Compound	Space group	Case	Method	Remark	Computed largest E_g near the Fermi energy [eV]	Computed E_gap (HOMO-LUMO) [eV]
SrAl2As2	P6_3/mmc	neutral interstitial Sr (Sr_i), 40-atom supercell	B1WC	doubtful	0.701	0.701